DFT results

[r2SCAN meta-GGA] AuAs [P42/mmc, No. 131]: plasma frequency = 3.94 eV, rms Fermi velocity = 9.16 ×10⁵ m/s, resistivity times mean free path = 30.4 ×10⁻¹⁶ Ω m², lowest plasma frequency = 3.72 eV, highest plasma frequency = 4.36 eV, resistivity times mean free path along best axis = 26.5 ×10⁻¹⁶ Ω m²
[r2SCAN meta-GGA] TmFe2Si2 [I4/mmm, No. 139]: elastic constant (C11) = 190 GPa, elastic constant (C12) = 118 GPa, elastic constant (C13) = 84.4 GPa, elastic constant (C33) = 258 GPa, elastic constant (C44) = 79.2 GPa, elastic constant (C66) = 104 GPa